[HSE06] Ca4GaNbO8 (calcium gallium niobium oxide) (P21/c, #14): theoretical bandgap energy = 5.0 eV
[HSE06] CaGd4O7 (calcium gadolinium oxide) (P-1, #2): theoretical bandgap energy = 5.3 eV
[G0W0 from r2SCAN] K3SbTe3 (P213, #198): theoretical G₀W₀ quasiparticle band gap = 3.06 eV
[r2SCAN+rVV10] LiMn2I6 (C2/m): formation enthalpy = -0.8 eV per atom
[the study of doping limits (r2SCAN+rVV10, against HSE06's band edges)] Ag2CuAsS4 (I-4, #82): depth of the n-type pinning level below the bottom of the conduction band = 0.63 eV, VBM-referenced Fermi energy at the hole-doping limit = -0.17 eV
[r²SCAN] Cs2Pd(BrO3)6 (R-3, #148): theoretical density = 4.07 g/cm3, decomposition energy (negative if stable) = 264 meV/atom, E_coh per atom = 2.54 eV per atom
[r2SCAN+rVV10] Mg5CdS6 (magnesium cadmium sulfide) (P31m, #157), (10-10) slab: surface energy σ = 0.7 J m⁻²
[r2SCAN+rVV10] Li2HgSiSe4 (I-42m, #121), (101) slab: surface energy σ = 0.5 J m⁻²